Simulation summary

| crystal | space group | functional | result |
|---|---|---|---|
| Ba2CePtO6 | Fm-3m | r²SCAN | Ba 5p orbital occupancy per atom 5.9; Ba 5p-band center vs. VBM (occupied states) -11.65 eV; Ce 5d orbital occupancy per atom 1.7; Ce 5d-band center vs. VBM (occupied states) -3.58 eV; Ce 4f orbital occupancy per atom 1.0; Ce 4f-band center vs. VBM (occupied states) -2.05 eV |
| ZnV2O6 | P-31m | r²SCAN | Zn 3d orbital occupancy per atom 9.9; Zn 3d-band center vs. VBM (occupied states) -4.36 eV; V 3d orbital occupancy per atom 2.8; V 3d-band center vs. VBM (occupied states) -3.80 eV; O 2p orbital occupancy per atom 4.8; O 2p-band center vs. VBM (occupied states) -2.78 eV |
| CrNi6Au | P4/mmm | r²SCAN | Cr 3d orbital occupancy per atom 5.1; mean energy of the filled chromium 3d states measured from the Fermi level -2.47 eV; Ni 3d orbital occupancy per atom 8.8; mean energy of the filled nickel 3d states measured from the Fermi level -1.98 eV; Au 5d orbital occupancy per atom 9.6; mean energy of the filled gold 5d states measured from the Fermi level -5.39 eV |
| Ag3Au4Ga | I4/mmm | r²SCAN | Ga 4p orbital occupancy per atom 2.4; mean energy of the filled gallium 4p states measured from the Fermi level -4.18 eV |
| Ba4La2RuSbO12 | C2/m | r²SCAN | Ru 4d orbital occupancy per atom 5.5; Ru 4d-band center vs. VBM (occupied states) -3.89 eV; Sb 5s orbital occupancy per atom 0.7; Sb 5s-band center vs. VBM (occupied states) -7.44 eV; Sb 5p orbital occupancy per atom 1.1; Sb 5p-band center vs. VBM (occupied states) -4.33 eV |
| La2Pd2Cu15 | R-3m | r²SCAN | Cu 3d orbital occupancy per atom 9.8; mean energy of the filled copper 3d states measured from the Fermi level -3.10 eV |
| Sr2Au2Zn | C2/m | r²SCAN | Au 5d orbital occupancy per atom 9.8; mean energy of the filled gold 5d states measured from the Fermi level -4.75 eV; Zn 3d orbital occupancy per atom 10; mean energy of the filled zinc 3d states measured from the Fermi level -7.59 eV |
| Ni5Al2 | Cccm | r²SCAN | Ni 3d orbital occupancy per atom 8.9; mean energy of the filled nickel 3d states measured from the Fermi level -1.94 eV; Al 3p orbital occupancy per atom 2.4; mean energy of the filled aluminum 3p states measured from the Fermi level -3.99 eV |
| Ba2MnPoO6 | Fm-3m | r2SCAN+U | O 2p orbital occupancy per atom 5.1; O 2p-band center vs. VBM (occupied states) -2.76 eV |
| Sr2Au3ZnAl4 | P-4m2 | r²SCAN | Au 5d orbital occupancy per atom 9.6; mean energy of the filled gold 5d states measured from the Fermi level -5.37 eV; Zn 3d orbital occupancy per atom 10; mean energy of the filled zinc 3d states measured from the Fermi level -7.52 eV; Al 3p orbital occupancy per atom 2.6; mean energy of the filled aluminum 3p states measured from the Fermi level -2.78 eV |
| Sr2Rh4SnGe3 | P-4m2 | r²SCAN | Ge 4s orbital occupancy per atom 1.5; mean energy of the filled germanium 4s states measured from the Fermi level -9.13 eV; Ge 4p orbital occupancy per atom 2.9; mean energy of the filled germanium 4p states measured from the Fermi level -3.44 eV |
| Ti10FeAs5 | I422 | r²SCAN | As 4p orbital occupancy per atom 3.9; mean energy of the filled arsenic 4p states measured from the Fermi level -4.27 eV |